crystal, symmetry, theory, result
SrTiSi2O7, Cmcm, r2SCAN meta-GGA, r2SCAN gap without the coupling 4.25 eV
Na2DyYS4, P2/m, r2SCAN meta-GGA, volume 22.6 Å³ per atom
CsZnFe2Cl8, C2/m, r2SCAN+U+rVV10, mean Bader basin volume (Cs) 38.3 Å³; mean Bader basin volume (Zn) 10.3 Å³; mean Bader basin volume (Fe) 12.2 Å³; mean Bader basin volume (Cl) 30.6 Å³
BaRhSn3, I4mm, r2SCAN meta-GGA, shear modulus 31.5 GPa; Young's modulus 82.0 GPa; Poisson ratio 0.30; density 7.45 g/cm³; hydrostatic bulk modulus 68.4 GPa; universal anisotropy index 0.04
Li3CmAs2, P-3m1, r2SCAN meta-GGA, interband ε2 (3 eV) 9.7; interband ε2 (5 eV) 9.9
Li5SiP3, Cc, r2SCAN meta-GGA, formation energy -0.69 eV per atom
ordered Mg0.5Zn1.5Pd, C2/c, r2SCAN meta-GGA, width of hyperbolic range 0.00 eV; mean interband ε2 from 800 to 2500 nm 43
Mn2Zn3Ga, C2/m, r2SCAN meta-GGA, formation energy -0.11 eV per atom
Y2CoIrGa4, Amm2, r2SCAN meta-GGA, states at the Fermi level 0.68 per eV per atom
CeZnGa, P63/mmc, r2SCAN meta-GGA, interband ε2 (0.5 eV) 111; interband ε2 (0.75 eV) 47; interband ε2 (1 eV) 29; interband ε2 (1.25 eV) 29; interband ε2 (1.5 eV) 24; interband ε2 (2 eV) 18
SrCaNiGa, R3m, r2SCAN+rVV10, states at the Fermi level per eV per atom of its element (Sr 4d) 0.67; states at the Fermi level per eV per atom of its element (Ca 3d) 0.49; states at the Fermi level per eV per atom of its element (Ni 3d) 0.56; states at the Fermi level per eV per atom of its element (Ga 4s) 0.050; states at the Fermi level per eV per atom of its element (Ga 4p) 1.09
Rb4PbU3O12, Im-3m, HSE06 hybrid DFT, calculated band gap 3.48 eV